gas-phase SiH4 addition to MoO2(acac)2 forming Mo(SiH3O)(acac)2(OH), acac: acetylacetonate; ωB97M-V//ωB97X-D3(BJ) (ωB97X-V for some structures); Eckart tunneling factor at the highest transition state (100 °C, singlet path) 4.4; Eckart tunneling factor at the highest transition state (200 °C, singlet path) 2.3; Eckart tunneling factor at the highest transition state (300 °C, singlet path) 1.7; Eckart tunneling factor at the highest transition state (400 °C, singlet path) 1.5
baddeleyite-type HfO2, Al–Sc defect pair (Al_Hf–Sc_Hf), charge -1, spin 1/2, about C1 symmetry, nucleus: O with 1 Al at 1.87 Å, 1 Hf at 2.12 Å and 1 Sc at 2.76 Å, with the most spin; r2SCAN on HSE06 geometries (remark: this charge is never the stable one); quadrupole coupling eQVzz/h of ¹⁷O -9.81 MHz; net spin on the atom (in its Voronoi cell) 0.591 electrons
Si(110) with a single hydrogen atom chemisorbed on each first-layer silicon atom, etch step (*Si)(*SiH)2SiI + HI(g) → (*Si)(*SiH)SiI2 + *SiH2 (HI breaking the Si-Si chain bond), simulation cell of 1.25 nm²; HSE06-D3(BJ)//r2SCAN+rVV10 (remark: not checked against measurements); adsorption energy before reaction (negative if bound) -0.31 eV; reaction energy (from the separated reactants to the product) 1.62 eV; reaction energy (from the separated reactants to the product, at the best site found) 1.35 eV
beta-Ga2O3 [C2/m], Ca on Ga's site next to interstitial H, charge 0, on the Ga site with 6 O at 1.94 to 2.07 Å, atom: O with 1 H at 1.01 Å, 2 Ga at 1.90 to 2.07 Å and 1 Ca at 2.32 Å, 1.0 Å from the defect; HSE06 ΔSCF on r2SCAN geometries (remark: such values missed their lab check); core-level O 1s binding-energy shift (relative to the same site in the perfect crystal) 1.66 eV; core-level O 1s binding-energy shift (relative to the mean over O's sites in the perfect crystal) 1.43 eV
rhombohedral TiBaO3 [R3m], Li substituting for Ba (Li_Ba); HSE; distance from the Li atom to its nearest neighbour, O (charge +3) 1.98 Å; displacement of the Li atom from the lattice site (charge +3) 0.62 Å; distance from the Li atom to its nearest neighbour, O (charge +1) 2.01 Å; displacement of the Li atom from the lattice site (charge +1) 0.88 Å; distance from the Li atom to its nearest neighbour, O (charge -1) 2.03 Å; displacement of the Li atom from the lattice site (charge -1) 0.93 Å
zinc blende GaAs, Fe interstitial (Fe_i), charge +1, spin 3/2, about C3v symmetry, nucleus: Fe with 4 Ga at 2.56 to 2.62 Å and 6 As at 2.78 to 2.89 Å, part of the defect and with the most spin; DD-PBE0 on HSE06 geometries (remark: transition-metal guests' couplings missed their lab check; the orbital term is left out, and may be large); isotropic ⁵⁷Fe hyperfine coupling a -13.7 MHz; axial ⁵⁷Fe hyperfine coupling b (A∥ = a + 2b) 2.67 MHz
reaction [Ag(C5H7O2)(H2O)](aq) ⇌ [Ag(C5H7O2)(OH)]⁻(aq) + H⁺(aq), ligand, in any protonation state: acetylacetonate; DLPNO-CCSD(T)/CBS//B3LYP-D4 plus ωB97M-V/SMD solvation with no outer waters and a literature proton hydration energy (remark: the same calculation in ωB97M-V/SMD missed its lab check; the method's mean absolute error on like measurements is 4.4 log units); pKa at 25 °C 13.0
bare anatase TiO2(101), ordered monolayer of the carboxylic acid C8H8O2 (R-COOH → RCOO* + H*, R = benzyl, H* on a surface anion), 3.45 molecules per nm², 2 per cell; optB88-vdW on rev-vdW-DF2 geometries (remark: this kind of calculation missed its lab check; such changes were mostly too negative); change in work function on coating (the step in the vacuum level, with no band bending) -1.15 eV